First-principles data

DFT-LDA predicts that Li8Ba2Bi3Sb (Pm) (remark: doubtful: it includes the strain energy of another functional's geometry) has a mixing energy relative to Li<sub>4</sub>BaBi<sub>2</sub> and Li<sub>4</sub>BaSb<sub>2</sub> in the R-3m structure of 0.765 meV per atom.